Compound	Space group	System	Functional	γ_avg [J m⁻²]	Mean direction-averaged surface stress (tensile positive) [N/m]
SrIr4B4	P42/n	(100) surface, ending in Sr over Ir and, on the other side, ending in Ir over IrB	r²SCAN	1.70	-0.1